Calculated properties

1. CH3C(C)O* → CH3CC* + O* on the Si-terminated MnP-type RhSi(011) surface (b < a < c setting) with 15.2 Si nm⁻² preadsorbed, lateral cell area: 1.58 nm²: harmonic transition-state theory on rev-vdW-DF2 (remark: this method missed its lab check on clean surfaces' barriers; the surface itself rearranges; the barrier may be too high, as the path starts above the reactants' lowest state) log10 of the forward rate constant in s⁻¹ (200 °C) 0.0, log10 of the forward rate constant in s⁻¹ (300 °C) 2.2, log10 of the forward rate constant in s⁻¹ (400 °C) 3.7
2. rhombohedral LiNbO3 in R3c, Ag dopant on a Li site: r²SCAN with HSE06 band edges (remark: a further charge may be stable) highest stable charge 4 e, lowest stable charge 0.00 e
3. Ru(EtCp)2 adsorbed on bare wurtzite ZnO(10-10), not dissociated, surface concentration 0.54E14 cm-2: RPBE-D3//r²SCAN+rVV10 (remark: not checked against measurements) adsorption energy (negative if bound) -1.64 eV
4. gaseous La(NMe2)2(OH)⁺, doublet, cation of: bis(dimethylamido)(hydroxo)lanthanum: ωB97X-D3(BJ) shortest La-N distance (center to ligand) 2.212 Å, longest La-N distance (center to ligand) 2.571 Å, La-O distance 2.124 Å, N-La-N angle 91 degrees, smallest N-La-O angle 98 degrees, largest N-La-O angle 109 degrees
5. a Ga dangling bond (backed by three N) near the interface of SiO2 on the polar faces of Al0.25Ga0.75N, 0.6 Å into the Al0.25Ga0.75N from interface 1, the metal face, (0001), of Al0.25Ga0.75N against SiO2, total charge 0, reaction: among the atoms of Ga• + HF, a step that breaks F-H and forms Al-F and O-H: LC-ωPBE (remark: one path at one site in one model; an end point may not be fully relaxed; the start is hardly a minimum; not checked against measurements) energy of the initial state relative to the neutral dangling bond alone and HF in the gas -0.46 eV
6. sinoite (Si2N2O), vanadium dopant on a Si site, charge 0, spin 1/2, about C1 symmetry, nucleus: V with 1 O at 1.75 Å and 3 N at 1.84 to 1.85 Å, part of the defect and with the most spin: r²SCAN on HSE06 geometries (remark: not checked against measurements) quadrupole coupling eQVzz/h of ⁵¹V -6.14 MHz
7. (101) face of alpha-cristobalite SiO2 carrying 4.9 hydroxyls per square nanometre as single silanols, C atom (in C4H13N2Zr; bonded to 3 H and N; C-N 1.44 Å) of the adsorbed product of the step O-Zr(NMe2)3* → O-ZrH(NMe2)2* + MeN=CH2 (earlier: Zr(NMe2)4 binds at O-H and loses NMe2 as HNMe2), adsorbed at an areal density of 0.61/nm²: HSE06 ΔSCF on r²SCAN+rVV10 geometries (remark: not checked against measurements; the product may have lower forms) core-level C 1s binding-energy shift (relative to C bonded to 3 H and N in gaseous Zr(NMe2)4, a mean over 8 such atoms) 0.54 eV
8. perovskite (BaTiO3)_8 containing 2 Ba-site Na and 2 Ti-site Nb, one quasi-random cell, stress-free, space group Cm, pseudocubic axes a ≤ b ≤ c, single domain at 0 K and fixed strain: PBEsol (remark: the same calculation in r2SCAN+rVV10 missed its lab check; seems to include a switch that may be irreversible; the cell is polar, so this may be a frozen ferroelectric's response) permittivity between fields of ±1 MV/cm (along b) 219, polarization induced by 1 MV/cm (along b, in the stiffer sense) 8.94 μC/cm², energy density stored at 1 MV/cm (along b, in the stiffer sense) 4.01 J/cm³, polarization induced by 1 MV/cm (along b, in the softer sense) 29.61 μC/cm², energy density stored at 1 MV/cm (along b, in the softer sense) 5.04 J/cm³
9. InGaZnO4 in P2/m, W dopant on an In site adjacent to an In vacancy defect, Ga and Zn ordered in rows, charge -1, spin 1/2, on the In site with 6 O at a mean 2.19 Å and the In site with 6 O at a mean 2.19 Å, about C1 symmetry, nucleus: Ga with 5 O at 1.87 to 2.17 Å, 3.57 Å from the atom with the most spin: DD-PBE0 on HSE06 geometries (remark: sensitive to the k-mesh) quadrupole coupling eQVzz/h of ⁶⁹Ga 15.4 MHz, net spin on the atom (in its Voronoi cell) 0.005 electrons
10. rutile cell of 16 TiO2 formula units in which 2 In and 1 W occupy Ti sites, lowest-energy config. found, stress = 0, SG P1, ideal rutile axes, a ≤ b: LDA (remark: not checked against measurements; the rutile cell can't hold a distortion that may lower it) lattice constant a 4.594 Å, lattice constant b 4.610 Å, lattice constant c 2.967 Å, volume per formula unit 31.42 Å³, largest deviation of a cell angle from 90° 0.5 degrees
11. rhombohedral LaAlO3 in R-3c, Si on Al's site next to a vacancy of O, in its lowest form at each charge: r2SCAN (remark: the pair may not be bound; not checked against measurements) transition level above valence band (+2/+1) 2.95 eV
12. Ti5Si3 in P63/mcm, Fe dopant on a Ti site, most stable of the symmetry-inequivalent sites, chemical-potential limits from the pure elements or the onset of spontaneous vacancies, other compounds neglected: RPBE on r²SCAN geometries (remark: not checked against measurements) solution energy (Ti-rich, Fe from bulk Fe) 0.71 eV, solution energy (Si-rich, Fe from bulk Fe) -0.49 eV
13. clean hexagonal La2O3(0001), ordered monolayer of the carboxylic acid C13H26O2 (R-COOH → RCOO* + H*, R = dodecyl, H* on a surface anion), coverage 3.74 molecules nm⁻², 2 per surface cell: rev-vdW-DF2 (remark: includes a rearrangement of the surface) number of gauche bonds in the tails 0 per cell, mean number of bonds to the surface 3.5 per molecule, mean bond length from the molecule's O to the surface's La 2.77 Å
14. amorphous phase of In-Ga-Zn-O with 2:1:2 cation stoichiometry, Zn atom (bonded to 4 O; 3.93 Å from the defect) at an O vacancy holding one H (charge -1; as H on metal; the missing O was bonded to 2 In and 2 Zn; nearest metals In at 2.0 Å, Zn at 2.0 Å, In at 2.1 Å, Zn at 2.3 Å and Ga at 3.4 Å): r2SCAN (remark: not checked against measurements; a learned potential made the glass; it may ionize in a larger cell; metals trap two of the electrons, and in HSE06 such forms are almost never as stable as charge +1; without the cell's charged background, about 0.2 eV higher per unit of positive charge; with the core hole its sign may differ) initial-state Zn 1s binding-energy shift (relative to its element's mean in the defect-free film) -0.23 eV, initial-state Zn 1s binding-energy shift (relative to the same atom without the defect) -0.06 eV
15. diamond cubic Si in Fd-3m, Ga on a lattice site adjacent to an interstitial Mn atom, charge +1, spin 5/2, about C3v symmetry, nucleus: Mn with 1 Ga at 2.47 Å and 9 Si at 2.52 to 2.82 Å, part of the defect and with the most spin: DD-PBE0 on HSE06 geometries net spin on the atom (in its Voronoi cell) 3.879 electrons
16. clean (111) surface of iridium, C atom (in C7H9; bonded to H and 2 C, and to Ir of the surface; C-C 1.44 to 1.48 Å, C-surface Ir 2.19 Å; one of 3 alike) of the adsorbed product of the step Ru(EtCp)2 → Ru(EtCp)* + EtCp*, adsorbed at an areal density of 0.98/nm²: PBEsol ΔSCF on r²SCAN+rVV10 geometries (remark: its lab check passed, but had no case like this; the product may have lower forms) core-level C 1s binding energy (from the Fermi level, calibrated to one measured line) 284.33 eV
17. W in Pm-3n, P hopping between interstitial positions, at 1 bar P2, assuming a dilute solution and no compound formation: r²SCAN+rVV10 + harmonic transition-state theory on rescaled r²SCAN geometries and vibrations (remark: not checked against measurements) log10 of the permeability in atoms/(m s) (100 °C) -27.9, log10 of the permeability in atoms/(m s) (400 °C) -7.6, log10 of the permeability in atoms/(m s) (800 °C) 1.8
18. beta-Si3N4 in P63/m, B on Si's site next to Mg on Si's site, in its lowest form at each charge: r2SCAN (remark: not checked against measurements) relaxation volume (charge 0) 4.8 Å³
19. Ge(110), with one F on each top Ge atom, etch step (*Ge)GeF3 + H2O(g) → *GeH + GeF3(OH)(g) (H2O breaking the last Ge-Ge back bond; once the site has reacted with 2 F2), 1.36 nm² cell: HSE06-D3(BJ)//r²SCAN+rVV10 (remark: its k-points omit Γ, so the gap may be too wide; may include the relief of strain in an etched pit; other bonds change too) calculated gap of the thin slab with its surface states (after the step, with any gaseous product gone) 2.41 eV, highest occupied level of the slab (after the step, with any gaseous product gone, relative to vacuum) -7.85 eV, lowest unoccupied level of the slab (after the step, with any gaseous product gone, relative to vacuum) -5.44 eV
20. cubic Y2O3 in Ia-3, Ge on Y's site next to a vacancy of O, charge 0, spin 1/2, on the Y site with 6 O at a mean 2.28 Å, about C1 symmetry, nucleus: Y with 5 O at 2.17 to 2.31 Å, 3.71 Å from the atom with the most spin: HSE06 (remark: this charge is never the stable one) net spin on the atom (in its Voronoi cell) 0.089 electrons, net s spin on the atom (in its PAW sphere) 0.004 electrons, net p spin on the atom (in its PAW sphere) 0.019 electrons, net d spin on the atom (in its PAW sphere) 0.018 electrons, net f spin on the atom (in its PAW sphere) 0.001 electrons
21. RuSi in Pm-3m, Ca dopant on a Ru site: optB86b-vdW on r²SCAN geometries (remark: not checked against measurements; may not be converged with the cell's size) solution energy (against bulk Ca and bulk Ru) 3.64 eV
22. a-In-Zn-O (cation ratio In:Zn = 5:1), O atom (bonded to 3 In and 1 Zn; 2.81 Å from the defect) (the higher in coupling of 2 such) at an O vacancy with one H 4.1 Å away (charge +1; as H on metal; the missing O was bonded to 4 In; the metals nearest to the vacant site are In at 2.2 Å, In at 2.3 Å, In at 2.5 Å, In at 2.7 Å and Zn at 2.9 Å): LAK on r²SCAN geometries (remark: such values missed their lab check; a learned potential made the glass; the sign means little, as η is near 1) quadrupole coupling C_Q of ¹⁷O -1.44 MHz
23. V-substituted 4H-SiC (P63mc, 2.78% of C atoms replaced, dopant density 1.3×10²¹ cm⁻³), neutral dopants in a periodic supercell, hexagonal site with 4 Si neighbours, lattice fixed at the undoped host's r2SCAN values, site symmetry m, without spin-orbit coupling: r2SCAN (remark: not checked against measurements; another form is close in energy, and other methods may prefer it) calculated mean energy of the second-lowest minority-spin impurity band in the gap (above the valence band edge) 0.88 eV, calculated bottom of the second-lowest minority-spin impurity band in the gap (above the valence band edge) 0.72 eV, calculated top of the second-lowest minority-spin impurity band in the gap (above the valence band edge) 1.12 eV, filling of the second-lowest minority-spin impurity band in the gap 100 %, share on V of the second-lowest minority-spin impurity band in the gap 46 %, share on V's neighbors of the second-lowest minority-spin impurity band in the gap 22 %
24. freestanding (100)-oriented HfO2 thin film 6 cation layers thick, cut from the ferroelectric orthorhombic Pca2_1 phase, c-axis polarization, 2 H2O added to each side of the slab, in-plane cell area 25 Å²: HSE06 on r²SCAN+rVV10 geometries (remark: not checked against measurements; the bare film is only metastable; sensitive to the arrangement of H) change in ionisation energy from the bare film (from the bulk band edge, mean of both faces) -1.82 eV